Computed values

At the r2SCAN meta-GGA level, rhombohedral KPa<sub>2</sub>ScP<sub>4</sub> (R-3m) shows a density of 5.61 g/cm³, an energy above competing phases of 166 meV/atom and a cohesive energy of 5.06 eV/atom. At the DFT (PBEsol) level, orthorhombic HfNi<sub>2</sub>Cu<sub>4</sub>Ga<sub>6</sub> (Immm) shows a density of 9.24 g/cm³ and a states at Fermi level of 0.41 per eV per atom.